Q: What does DFT (r2SCAN) give for a (110) slab of AlAs (aluminum arsenide) (16.1 Å slab) (remark: doubtful: it includes the strain energy of another functional's geometry)?
A: The surface energy is 0.87 J/m2.

Task: estimate the DFT (r2SCAN) result for the (100) surface of PtPdSi in C2/m (13.1 Å film) (remark: doubtful: it includes the strain energy of another functional's geometry).
Answer: surface energy 1.24 J/m2

Q: What does HSEsol give for a (001) film of SiO2 (silicon dioxide) (around 9 angstroms thick, outermost oxygen swapped out for sulfur)?
A: The computed smallest direct gap is 4.101 eV.

Q: What does revPBE+D3(BJ) give for a sheet of Si2CO2 in I-4m2 (1 monolayer)?
A: The ionization potential is 7.06 eV.

Q: What does DFT-PBEsol give for neutral V_Hf in YHfFe4 in F-43m (simulation box of 24 atoms) (remark: doubtful)?
A: The net spin moment of the cell is 24.82 μB.

Task: estimate the DFT (LDA) result for C_N (site 3 of 4) in α-germanium(IV) nitride (substitution level 1/16) (remark: doubtful).
Answer: computed widest gap near the Fermi level 1.500 eV

Q: What does DFT (r2SCAN) give for a neutral Ge-on-Ni antisite (next to 4 Ge, 4 Pt and 2 Si) in Pt2Ni2SiGe3 in Pm (32-atom cell, from the pure elements)?
A: The formation energy is 2.58 eV.

Q: What does MACE-MPA-0 (machine-learned potential) give for LaScAlGaO6 in R3?
A: The elastic Debye temperature is 577.3 K.

Task: estimate the PET-OMat-S (machine-learned potential) result for YAl3N4 in Cmmm.
Answer: bulk modulus 202 GPa

Q: What does DFT-PBE give for NaLi2Cu3Cl6 in P31m?
A: The shear modulus (Hill average) is 8.31 GPa, the Young's modulus (Hill average) is 22.93 GPa, the highest zone-centre vibration of the computed cell is 370.0 cm⁻¹ and the energy of mixing from LiCuCl2 and NaCuCl2 in the P3m1 structure is -6.454 meV/atom.

When K (Im-3m) is measured, the work function is 2.25 eV (approximate, photoelectric threshold).
Task: estimate the RPBE result for body-centered cubic potassium metal(111) (16.6 Å slab).
Answer: work function 2.08 eV

Task: estimate the PW91 result for NiAs-type vanadium phosphide.
Answer: density of states within about 0.2 eV of the Fermi level 0.613 states/eV per atom